DFT results

O atoms dispersed at random in the lattice interstices of Co₂Si (dicobalt silicide) (Pnma) (12.0 per 100 host sites, ferromagnetic initial configuration) was studied in GGA-PBEsol, where its root-mean-square displacement of the atoms from their lattice sites equals 0.19 Å, its largest principal strain against the perfect crystal at equal volume (in any cell, uncertain by up to 2 points) equals 2.9 %, its mean number of Si neighbors of an interstitial equals 2 and its mean number of Co neighbors of an interstitial equals 3.9.

Within r2SCAN on r2SCAN+rVV10 geometries, a surface Ta atom (bonded to H and 3 N, and to C of the adsorbate; level with the adsorbate-free surface's top heavy atom) beside reacted HCOOH (split into CH2O (on Ta) and O (on Ta)) on bare θ-TaN(0001), ending in Ta (1.12 nm⁻² coverage) (remark: the surface is metastable, as it has a lower form; other products may be lower) is found to have a Bader charge of Ta (ground state) of 1.02 e and a Bader charge of Ta (with the core hole, counting its charge) of 0.41 e.

the reaction RhCp(CO)2* → RhCp(CO)* + CO* on Rh(211) precovered with 7.3 CO per nm² (1.78 nm² cell) was studied in rev-vdW-DF2 (remark: this method missed its lab check on clean surfaces' barriers), where its activation barrier from the adsorbed reactant equals 0.14 eV, its energy of the transition state relative to the gas-phase reactant equals -3.34 eV and its energy of the transition state less that on the clean surface, both relative to the gas equals 1.27 eV.

Within r²SCAN, NbAl₃ (niobium trialuminide) (I4/mmm) (D0₂₂, ideal shear in the (001)[110] system, relaxed (other stresses zero)) (remark: this method missed its lab check; in r2SCAN an instability sets in before the peak) is found to have an ideal shear strength (first peak of the true stress) of 18.8 GPa and a ratio of the ideal strength to the shear modulus of 0.162.